Compound, Symmetry, Case, Method, Result
monoclinic V8GaC4, C2/m, "(001) surface, half a layer of Ga termination above V", r2SCAN meta-GGA, "surface relaxation Δz of the outer Ga atoms (relative to the slab center, outward positive) -0.30 Å"
tetragonal Mn2As, P4/nmm, "(100) surface, Mn2As termination above Mn2As", r2SCAN meta-GGA, "surface relaxation Δz of the outer As atoms (relative to the slab center, outward positive) 0.08 Å"
tetragonal LaOs4B4, P42/n, "(100) surface, half a layer of La termination above Os", r2SCAN meta-GGA, "surface relaxation Δz of the outer La atoms (relative to the slab center, outward positive) -0.20 Å"
trigonal Ba3NiTa2O9, P-3m1, "(0001) surface, half a layer of Ni termination above Ba", r²SCAN+U, "surface relaxation Δz of the outer Ni atoms (relative to the slab center, outward positive) -0.58 Å"